We ran HSE06 on the O_i–O_i center in ordered Hf0.5Zr0.5O2 (Pc, #7) (alloy with ordered site occupancies, energetically preferred defect structure taken separately for each charge) (remark: not checked against measurements) and found that its thermodynamic transition level ε(+2/0) relative to the valence band maximum at a hydrostatic volumetric strain of -1.5% is 1.038 eV, its thermodynamic transition level ε(+2/0) relative to the valence band maximum at a hydrostatic volumetric strain of +1.5% is 1.143 eV, its defect level E(+2/0) − Ev, (001) biaxial strain of -2% is 0.911 eV, its defect level E(+2/0) − Ev, (001) biaxial strain of +2% is 1.274 eV, its Fermi level above EV at which the stable charge state changes between +2 and 0, at -1% strain under uniaxial stress along [100] is 1.053 eV and its Fermi level above EV at which the stable charge state changes between +2 and 0, at +1% strain under uniaxial stress along [100] is 1.125 eV. We ran HISS on a Ga dangling bond (backed by three N) near the interface of SiO2 on the polar faces of Al0.25Ga0.75N (0.6 Å into the Al0.25Ga0.75N from interface 1, the metal face, (0001), of Al0.25Ga0.75N against SiO2, total charge 0, reaction: Ga• + H2O → Ga-OH + H) (remark: one path at one site in one model; the released atom ends up bonded, not free; an end point may not be fully relaxed; may include a change elsewhere in the stack; more than one step, with one saddle converged; the reactants have a lower arrangement; no saddle lies above both ends; not checked against measurements) and found that its Ea (forward) is 1.97 eV. When a surface O atom (bonded to 3 Ti, and to Hf of the adsorbate; 0.1 Å above the adsorbate-free surface's top heavy atom) beside intact adsorbed HfCl4 on O/TiN(111) (1 ML in bulk-continuation N sites, 1/3 of the O present as OH) (1.08 nm⁻² coverage) is calculated with PBEsol ΔSCF on r2SCAN+rVV10 geometries (remark: its lab check passed, but had no case like this; an idealized termination), the O 1s core-level binding energy (CLBE, Fermi-level reference, aligned to one measured peak) is 531.46 eV. When gaseous GeCl2(SMe2)⁺ (doublet, cation of: dichloro(dimethyl sulfide)germanium) is calculated with ωB97X-D3(BJ), the net atomic charge of germanium in the Hirshfeld scheme is 0.45 e, the net charge on each Cl atom from Hirshfeld population analysis is -0.03 e, the Hirshfeld charge on the dimethyl sulfide ligand is 0.60 e, the Hirshfeld spin population on the Ge atom is 0.59, the lowest Hirshfeld spin population on a single Cl atom is 0.13 and the highest chlorine atomic spin population (Hirshfeld) is 0.14. When the gas-phase dissociative electron attachment e⁻ + SiMe2(OSiH3) → SiMe2⁻ + SiH3O is calculated with r2SCAN-D4//ωB97X-D3(BJ) (remark: not checked against measurements), the minimum energy thermochemically required for the reaction at 0 K is 4.01 eV. We ran PBEsol on rescaled r2SCAN geometries on a free-standing 0.96 nm diameter [2-1-10] nanowire of Os (P63/mmc) (14 atoms per repeat, 300 K, current along the wire) (remark: not checked against measurements; functionals differ widely on its moments) and found that its ballistic conductance is 15.8 G₀, its area-normalized ballistic conductance is 1.72 ×10¹⁵ S/m², its Sharvin conductance per unit area relative to the bulk value is 1.45 and its fraction of bulk conductivity at the same constant scattering time is 0.875. We ran r2SCAN ΔSCF on the S_O–O_i center in alpha-quartz SiO2 (P3221, #154) (charge -2, atom: Si with 3 O at 1.65 to 1.67 Å and 1 S at 1.97 Å, 2.0 Å from the defect) (remark: such values missed their lab check; the frozen core may make Si's shifts 10 to 20% too large) and found that its Si 2p core-level shift relative to the perfect crystal is -3.04 eV, its Si 2p initial-state CLS vs. defect-free bulk is -2.50 eV and its screening contribution to the Si 2p binding-energy shift with respect to the pristine crystal is -0.54 eV. When the aqueous cleavage of the Si-O bond of Si(OH)2-O in the ring Si(OH)2O(SiH2O)3 (a cluster model of SiO2) by OH⁻ (3 further explicit waters, etchant at 1 mol/L, associative path) is calculated with PBE0-D3(BJ)/SMD//B3LYP-D4 (remark: this method missed its lab check), the Gibbs free energy barrier at 25 °C (largest rise from the reactants or any preceding minimum) is 71.5 kJ/mol and the decadic logarithm of the Eyring–Polanyi rate per bond in s⁻¹ at 25 °C with etchant at 1 mol dm⁻³ is 0.3. We ran optB88-vdW//rev-vdW-DF2 on the reaction CoH(PF3)4(g) + AlH3(N(CH3)3)(g) → CoAl(s) + N(CH3)3(g) + 4 PF3(g) + 2 H2(g) (remark: this method missed its lab check, putting depositions too far uphill) and found that its ΔE_elec of reaction is 1.04 eV, its ΔrG at 200 °C, pi = 1 bar for every gas is -2.73 eV, its ΔrG at 300 °C, pi = 1 bar for every gas is -3.44 eV and its ΔrG at 400 °C, pi = 1 bar for every gas is -4.14 eV. We ran PBEsol on Mo substituting for Si at the (211) twin boundary in C11b MoSi2 (one antisite atom per 0.85 nm²) (remark: not checked against measurements) and found that its segregation energy at the free surface minus that at the interface per antisite atom (both negative if bound), for the most stable site on either fracture surface is 0.28 eV. When an O atom (neighbours In at 2.09 Å (which has 6 O), In at 2.09 Å (5 O), In at 2.23 Å (5 O); 3.59 Å from the defect) at an O vacancy (charge +2; the missing O was bonded to 3 In; nearest metals In at 2.5 Å, In at 2.9 Å, In at 3.2 Å, In at 3.6 Å and In at 3.8 Å) in amorphous In2O3 (1 eV broadening, energy scale calibrated to ZnO's measured peak) is calculated with LAK with a full core hole on r2SCAN geometries (remark: not checked against measurements; a learned potential made the glass; includes a lasting rearrangement of the glass), the X-ray absorption cross-section σ at O K-edge peak 1 of 4 is 1.07 Mb, the absolute height of the 2nd of 4 peaks in the oxygen K-edge absorption spectrum is 0.60 Mb, the O K-edge XAS peak height (absolute cross section, 3rd of 4 peaks) is 0.60 Mb and the maximum cross-section of the 4th of 4 peaks in the O K-edge absorption spectrum is 0.36 Mb. When wurtzite AlN with Sc on 33.3% of the cation sites, with the dopants filling adjacent basal planes in turn (stress-free, Al32Sc16N48 cell) is calculated with HSE06, the static dielectric constant in the c-plane, strain-clamped is 9.50 and the static dielectric constant along c at fixed strain is 10.82. We ran rev-vdW-DF2 on the reaction CH2C(O)CHC(CH2)O* → CH2C(CH)O* + CH2CO* on Ni(111) and found that its transition-state C–C bond length for the bond being broken is 2.05 Å, its magnitude of the imaginary frequency at the transition state in the rigid-slab approximation is 311 cm-1, its net Bader charge of the adsorbate at the transition state is -1.28 e and its zero-point vibrational energy correction to the forward reaction barrier is -0.12 eV. We ran r2SCAN on a P_Ce center in cubic CeO2 and found that its closest phosphorus–oxygen distance, charge state +1 is 1.57 Å and its Δr(P) from the lattice site, q = +1 is 0.00 Å. We ran r2SCAN+rVV10 on the reaction Ge2H6(g) → GeH3* + GeH3* (dissociative adsorption; the two halves go to facing atoms of two dimer rows) at whichever two nearby dimer atoms give the lowest path (bare Si and bare Si) on 2×1 reconstruction of the clean Si(001) surface (2.36 nm² supercell) (remark: this method missed its lab check on barriers; a state with two lone dangling bonds may have a lower, spin-polarized form) and found that its activation energy from the adsorbed state is 0.62 eV, its transition-state energy relative to the separated reactants is -0.09 eV, its reverse reaction barrier is 2.18 eV and its overall energy barrier (largest rise from any state to a later one) is 0.62 eV. We ran r2SCAN on HSE06 geometries on a B_Al center in wurtzite AlN (P63mc, #186) (charge +1, spin 1/2, about Cs symmetry, nucleus: N with 4 Al at 1.88 to 1.91 Å, 2.91 Å from the atom with the most spin, mean of 2 alike) (remark: in a test radical the isotropic part was over 25% off the all-electron value) and found that its ¹⁴N Fermi contact hyperfine constant is 4.35 MHz and its ¹⁴N anisotropic hyperfine constant b (A∥ = a + 2b) is 2.56 MHz. When the gas-phase reaction ZnH(hmds) → ZnH + hmds (hmds: bis(trimethylsilyl)amido) is calculated with a collision-limit estimate on r2SCAN-D4//PBE0-D3(BJ) (remark: not checked against measurements), the upper-bound log10 k(p→∞) at 200 °C, with k in s⁻¹ is -22.3, the upper-bound log10 k(p→∞) at 300 °C, with k in s⁻¹ is -15.1 and the upper-bound log10 k(p→∞) at 400 °C, with k in s⁻¹ is -10.1. When the recoil ejection of SiCl3 from the surface of (2×1)-reconstructed Si0.5Ge0.5(100) surface with one H bonded to each dimer atom and 3.3 HCl per nm² added afterward (1.22 nm² cell, 0 K, initial velocity along the outward normal given to the whole SiCl3 unit, which is anchored by 1 Si-Ge bond and whose Si sits 1.19 Å below the top atom) is calculated with PBEsol on r2SCAN geometries (remark: not checked against measurements), the energy required to fully detach neutral SiCl3 without re-optimisation of either fragment is 2.81 eV. We ran HSE06 on a Si_i center in β-Si3N4 (P63/m, #176) (charge -3, spin 1/2, about C3h symmetry, nucleus: N with 3 Si at 1.73 to 1.82 Å, 2.73 Å from the atom with the most spin, mean of 3 alike) and found that its ¹⁴N HFC principal value Aii (lowest in magnitude) is 0.22 MHz, its ¹⁴N principal hyperfine coupling constant (middle by magnitude) is -0.34 MHz, its largest-magnitude principal component of the nitrogen-14 hyperfine interaction is -0.81 MHz and its core polarisation term of the ¹⁴N isotropic HFCC is -0.11 MHz. We ran r2SCAN+rVV10 on HfCl4 on hydroxylated α-Al2O3(0001) (5.1 terminal OH, 5.1 bridging OH per nm²) (undissociated, 0.73 molecules/nm²) (remark: a bond of the surface opens) and found that its adsorption-induced deformation energy of the surface is 0.84 eV, its molecular deformation energy on adsorption is 1.23 eV, its adsorbate-slab interaction energy, excluding deformation energies is -4.14 eV, its Ec^nl contribution to E_ads is -0.51 eV, its ZPE change on adsorption is 0.02 eV and its highest normal-mode wavenumber of the adsorbate in the harmonic approximation is 351 cm-1. We ran r2SCAN-D4//ωB97X-D3(BJ) on the gas-phase reaction e + Ge(SiCl3)Cl3 → SiCl3⁺ + GeCl3 + 2e (remark: not checked against measurements) and found that its minimum energy thermochemically required for the reaction at 0 K is 10.65 eV. We ran r2SCAN on an O atom (bonded to 1 In and 2 Zn at 1.86 to 2.04 Å) in amorphous In-Zn-O with In:Zn = 5:1 (quenched sample no. 2, free of defects) (remark: such values missed their lab check; a learned potential made the glass) and found that its C_Q(¹⁷O) is 4.97 MHz and its asymmetry parameter η of the electric field gradient tensor is 0.87. We ran CCSD(T)//ωB97X-D3(BJ) on NH2⁻ formation from gaseous SnCl2(NH2) by electron-induced ion-pair dissociation, leaving SnCl2⁺ (remark: not checked against measurements) and found that its minimum energy thermochemically required for the reaction at 0 K is 10.52 eV. We ran r2SCAN on polar orthorhombic (Pca21) ZrO2 with Sr on 6.25% of the cation sites and compensating vacancies on 3.12% of the O sites ((111) film, in-plane biaxial strain -2%, a single quasi-random Zr30Sr2O62 configuration) (remark: not checked against measurements) and found that its ⟨ε^S⟩, static relative permittivity is 27.2, its out-of-plane static relative permittivity of the film, strain-clamped is 30.4, its direction-averaged optical permittivity is 4.89, its static dielectric constant for E ∥ a (long axis), clamped cell is 22.2, its static relative permittivity εr along the b axis at constant strain is 25.7 and its static dielectric constant along the polar c axis at fixed strain is 33.9.